Computed values

Within r2SCAN+rVV10, the etch step (*O)2(*S)SiF + HF(g) → (*O)(*S)SiF2 + *OH (HF breaking the Si-O back bond; S in place of one of the site's O neighbours) on hydroxylated α-cristobalite SiO2(101) surface with a single-silanol density of 4.9 OH/nm² (surface unit cell of 1.63 nm²) is found to have a Bader charge of the reacting O at the TS of -1.59 e, a Bader charge of the reacting Si at the TS of 3.25 e, a Bader charge of the reacting F at the TS of -0.80 e and a Bader charge of the reacting H at the TS of 0.68 e.